Calculated properties

According to HSE06, the Al$_{5}$Cu$_{4}$Ni (101) surface (P4/mmm) (8.7 Å film) (remark: doubtful) has a mean density of states in a window of roughly ±0.2 eV centred on E$_{F}$ of 0.220 states/eV per atom. At the HSEsol level, the C$_{5}$Ta$_{2}$Zr$_{3}$ (100) surface (C2/m) (14.0 Å film) shows a mean density of states in a window of roughly ±0.2 eV centred on E$_{F}$ of 0.283 states/eV per atom. At the PBEsol level, Nb$_{2}$Ru (P$\bar{3}$m1) shows a mean density of states in a window of roughly ±0.2 eV centred on E$_{F}$ of 0.489 states/eV per atom. According to HSE06, the Au$_{3}$Ca$_{2}$Sr (110) surface (P4/mmm) (5.1 Å film) (remark: doubtful) has a mean density of states in a window of roughly ±0.2 eV centred on E$_{F}$ of 0.603 states/eV per atom.